{"formula": "TiN (100), bare", "case": "reaction MoO2Cl2 → MoO2Cl2* (between the inhibitors) at a full inhibitor layer of butylamine (bound by BuNH2 → C4H10N* + ½ H2; 5.6 per nm²), surface cell area 1.78 nm², p = 10 Pa", "xc": "transition-state theory on r2SCAN+rVV10", "remark": "not checked against measurements; from a constrained structure, not a true saddle; the top may be a constrained point on the way into the layer; with estimated vibrations", "log₁₀ of the net reaction rate per surface site (s⁻¹) at 250 °C, side reactions ignored": 2.3, "log₁₀ of the net reaction rate per surface site (s⁻¹) at 400 °C, side reactions ignored": 1.7, "log₁₀ of the net reaction rate per surface site (s⁻¹) at 550 °C, side reactions ignored": 1.4}
{"formula": "amorphous SiO2 with 4.1 OH per 100 Å² of surface", "case": "reaction O-[C4H12NSi]* + AlMe2(OiPr) → O-AlMe(OiPr)* + [C4H12NSi]Me (AlMe2(OiPr) = isopropoxodimethylaluminium) at a full inhibitor layer of bis(dimethylamino)dimethylsilane (bound by SiMe2(NMe2)2 + H* → SiC4H12N* + C2H7N; 2.1 per nm²), surface cell area 1.45 nm², p = 10 Pa", "xc": "transition-state theory on r2SCAN+rVV10", "remark": "not checked against measurements; one patch of a glass that a learned potential made; the slab has a lower form; with estimated vibrations", "log₁₀ of the net reaction rate per surface site (s⁻¹) at 150 °C, side reactions ignored": -12.1, "log₁₀ of the net reaction rate per surface site (s⁻¹) at 250 °C, side reactions ignored": -10.3, "log₁₀ of the net reaction rate per surface site (s⁻¹) at 350 °C, side reactions ignored": -9.2}
{"formula": "a-Si3N4 slab terminated by NH2 (4.3 nm⁻²) and NH (4.3 nm⁻²)", "case": "reaction Ru(tmm)(CO)3 → Ru(tmm)(CO)2* + CO (Ru(tmm)(CO)3 = tricarbonyl(trimethylenemethane)ruthenium) at a full inhibitor layer of benzenethiol (bound by PhSH + NH2* → C6H5S* + NH3; 3.4 per nm²), less one molecule per cell,, surface cell area 1.16 nm², p = 10 Pa", "xc": "transition-state theory on rev-vdW-DF2//r2SCAN+rVV10", "remark": "not checked against measurements; an unconfirmed saddle; its edge-sharing tetrahedra may be unusually reactive; one patch of a glass that a learned potential made; the slab has a lower form; with estimated vibrations", "log₁₀ of the net reaction rate per surface site (s⁻¹) at 150 °C, side reactions ignored": -21.2, "log₁₀ of the net reaction rate per surface site (s⁻¹) at 250 °C, side reactions ignored": -17.2, "log₁₀ of the net reaction rate per surface site (s⁻¹) at 350 °C, side reactions ignored": -14.4}
{"formula": "Ru(0001) (clean surface)", "case": "reaction NiCp2 → C10H9Ni* + H* (by C-H scission; NiCp2 = bis(cyclopentadienyl)nickel), surface cell area 1.01 nm², p = 10 Pa", "xc": "transition-state theory on optB88-vdW//r2SCAN+rVV10", "remark": "r2SCAN+rVV10 missed its lab check on sticking probabilities; assumes that the H is carried off; crowded by its periodic images; the adsorbed molecule has a nearly broken bond", "log₁₀ of the net reaction rate per surface site (s⁻¹) at 150 °C, side reactions ignored": 4.3, "log₁₀ of the net reaction rate per surface site (s⁻¹) at 250 °C, side reactions ignored": 4.2, "log₁₀ of the net reaction rate per surface site (s⁻¹) at 350 °C, side reactions ignored": 4.2, "log₁₀ of the net reaction rate per surface site (s⁻¹) at 450 °C, side reactions ignored": 4.2}
{"formula": "amorphous HfO2 with 6.7 OH per 100 Å² of surface", "case": "reaction O-H* + HfCpCl3 → O-HfCl3* + CpH (HfCpCl3 = trichloro(cyclopentadienyl)hafnium) at a full inhibitor layer of (dimethylamino)trimethylsilane (bound by SiMe3(NMe2) + H* → SiC3H9* + C2H7N; 2.5 per nm²), surface cell area 1.19 nm², p = 10 Pa", "xc": "transition-state theory on rev-vdW-DF2//r2SCAN+rVV10", "remark": "not checked against measurements; one patch of a glass that a learned potential made; with estimated vibrations", "log₁₀ of the net reaction rate per surface site (s⁻¹) at 150 °C, side reactions ignored": -15.5, "log₁₀ of the net reaction rate per surface site (s⁻¹) at 250 °C, side reactions ignored": -12.9, "log₁₀ of the net reaction rate per surface site (s⁻¹) at 350 °C, side reactions ignored": -11.2}
{"formula": "bare W(110)", "case": "reaction SiMe2(nOct)(NMe2) → SiMe2(nOct)* + NMe2* (SiMe2(nOct)(NMe2) = (dimethylamino)dimethyl(octyl)silane), 1.48 nm² cell, gas at 10 Pa", "xc": "transition-state theory on rev-vdW-DF2//r2SCAN+rVV10", "remark": "this method missed its lab check on sticking probabilities; a lower path may exist; crowded by its periodic images; with estimated vibrations", "log₁₀ of the net reaction rate per surface site (s⁻¹) at 150 °C, side reactions ignored": 3.9, "log₁₀ of the net reaction rate per surface site (s⁻¹) at 250 °C, side reactions ignored": 4.2, "log₁₀ of the net reaction rate per surface site (s⁻¹) at 350 °C, side reactions ignored": 4.1, "log₁₀ of the net reaction rate per surface site (s⁻¹) at 450 °C, side reactions ignored": 2.8}
{"formula": "amorphous Al2O3 with 7.2 OH per 100 Å² of surface", "case": "reaction C4H12NOSi* + H2O → C4H13NOSi + OH* at a full inhibitor layer of bis(dimethylamino)dimethylsilane (bound by SiMe2(NMe2)2 + H* → SiC4H12N* + C2H7N; 1.8 per nm²), surface cell area 1.11 nm², p = 10 Pa", "xc": "transition-state theory on HSE06-D3(BJ)//r2SCAN+rVV10", "remark": "r2SCAN+rVV10 missed its lab check on layers' densities and losses; one patch of a glass that a learned potential made; the slab has a lower form", "log₁₀ of the net reaction rate per surface site (s⁻¹) at 150 °C, side reactions ignored": -5.5, "log₁₀ of the net reaction rate per surface site (s⁻¹) at 250 °C, side reactions ignored": -4.1, "log₁₀ of the net reaction rate per surface site (s⁻¹) at 350 °C, side reactions ignored": -3.3, "log₁₀ of the net reaction rate per surface site (s⁻¹) at 450 °C, side reactions ignored": -2.8}
{"formula": "Cu(111) (clean surface)", "case": "reaction MoO2Cl2 → MoO2Cl* + Cl* at a full inhibitor layer of acetic acid (bound by AcOH → C2H3O2* + ½ H2; 6.7 per nm²), surface cell area 1.48 nm², p = 10 Pa", "xc": "transition-state theory on rev-vdW-DF2//r2SCAN+rVV10", "remark": "not checked against measurements; from a constrained structure, not a true saddle; the inhibitors move aside, over an unknown barrier; the product can fall back, so it assumes a further step that takes 1 s; the top may be a constrained point on the way into the layer; with estimated vibrations", "log₁₀ of the net reaction rate per surface site (s⁻¹) at 250 °C, side reactions ignored": -7.9, "log₁₀ of the net reaction rate per surface site (s⁻¹) at 400 °C, side reactions ignored": -9.0, "log₁₀ of the net reaction rate per surface site (s⁻¹) at 550 °C, side reactions ignored": -9.6}
{"formula": "Si(100)-(2×1):Cl with one Cl per dimer atom", "case": "reaction Cl* + SiH3Me → H* + SiH2MeCl (SiH3Me = methylsilane), surface cell area 1.18 nm², p = 10 Pa", "xc": "transition-state theory on HSE06-D3(BJ)//r2SCAN+rVV10", "remark": "r2SCAN+rVV10 missed its lab check on sticking probabilities", "log₁₀ of the net reaction rate per surface site (s⁻¹) at 150 °C, side reactions ignored": -14.5, "log₁₀ of the net reaction rate per surface site (s⁻¹) at 250 °C, side reactions ignored": -11.6, "log₁₀ of the net reaction rate per surface site (s⁻¹) at 350 °C, side reactions ignored": -9.6, "log₁₀ of the net reaction rate per surface site (s⁻¹) at 450 °C, side reactions ignored": -8.1}
{"formula": "Mo(110) (clean surface)", "case": "reaction MoO2Cl2 → MoOCl2* + O* at a full inhibitor layer of methanethiol (bound by MeSH → CH3S* + ½ H2; 7.8 per nm²), surface cell area 1.54 nm², p = 10 Pa", "xc": "transition-state theory on r2SCAN+rVV10", "remark": "not checked against measurements; from a constrained structure, not a true saddle; the adsorbed precursor is ionized, so this holds only at about one per cell; the product can fall back, so it assumes a further step that takes 1 s; the top may be a constrained point on the way into the layer; with estimated vibrations", "log₁₀ of the net reaction rate per surface site (s⁻¹) at 250 °C, side reactions ignored": 2.7, "log₁₀ of the net reaction rate per surface site (s⁻¹) at 400 °C, side reactions ignored": -0.2, "log₁₀ of the net reaction rate per surface site (s⁻¹) at 550 °C, side reactions ignored": -2.7}